First-principles data

DFT-PBE predicts that cubic Fe3Sn (Fm-3m) has a calculated density of 8.718 g/cc, an avg. NN distance r_NN of 2.606 Å, an a of 6.019 Å and a mean distance d_avg of the 8 nearest atoms from the Sn site of 2.606 Å.